A15 vanadium-gallium
functional: DFT-r2SCAN
net magnetization: 0.46 μB/atom

Ag2Co3 (R-3m), on the lattice of Ag2Cu3
functional: DFT-r2SCAN
net magnetization: 1.11 μB/atom

hexagonal LaNi4Cu (P-6m2, No. 187), +1.5% [0001] uniaxial strain, lateral dimensions fixed
functional: DFT-PBE
remark: doubtful
net magnetization: 0.10 μB/atom

Lu2Rh2NiGe5 (Ibam)
functional: DFT-PBE
net magnetization: 0.00 μB/atom

AgVAs2O7 (P-1)
functional: PBE+U
net magnetization: 0.18 μB/atom

cohenite (iron carbide)
functional: DFT-r2SCAN
net magnetization: 1.74 μB/atom
experiment: saturation moment per atom 1.2 μB (cementite, 291 K, average per Fe atom at 18 C)

tetragonal FeMn2CSn (P4/mmm, No. 123), at 4 GPa
functional: DFT-PBE
net magnetization: 0.54 μB/atom

tetragonal Pb4FeRuTa2O12 (I4/mmm, No. 139), -2% axial strain in the [100] direction
functional: DFT-PBEsol
net magnetization: 0.30 μB/atom

tetragonal CuMnP (P4/nmm, No. 129), +2.4% axial strain in the [100] direction
functional: WC
net magnetization: 0.00 μB/atom

Co (Fm-3m)
functional: DFT-PBEsol
net magnetization: 1.63 μB/atom
experiment: saturation moment per atom 1.7 μB (close-packed cubic)

trigonal CuGaO2 (copper gallium oxide) (P3m1, No. 156), at 2 GPa
functional: PBE+D3
net magnetization: 0.03 μB/atom

monoclinic VCuBr2F (P2/m, No. 10)
functional: HSE03
net magnetization: 0.00 μB/atom